Simulation summary

## LaAu5Sb2 (R3)
DFT-r2SCAN results
formation energy from the elements: -0.39 eV/atom